LDA on r2SCAN+rVV10 geometries run on a free-standing (101) film of 8 cation layers cut from polar orthorhombic (Pca21) HfO2, polar axis c, at +3% biaxial strain, bare (remark: not checked against measurements; it may have no barrier to the lower form; only metastable) finished: vacuum level on the side the polarization points toward minus that on the opposite side = -1.30 eV
LDA on r2SCAN+rVV10 geometries run on polar o-phase (Pca21) Hf0.5Zr0.5O2 (111) film with 4 layers of metal ions and vacuum on both sides, polar axis c, Hf and Zr in alternate planes, with 4 H2O taken up on each face and 1 × (H⁺ taken off on the positive face and H⁺ added on the negative face) per 45 Å² cell (remark: not checked against measurements; some molecules are loosely bound and turn easily; sensitive to the arrangement of H) finished: vacuum level on the side the polarization points toward minus that on the opposite side = 0.57 eV
r2SCAN+rVV10 run on a free-standing (001) film of 6 cation layers cut from polar orthorhombic (Pca21) ZrO2, polar axis c, with 2 HF taken up on each face per 27 Å² cell, faces named by its polarization as cut (remark: not checked against measurements; the film left that phase as it relaxed, and what it became depends on the search; sensitive to the arrangement of H) finished: vacuum level on the side the polarization points toward minus that on the opposite side = -0.01 eV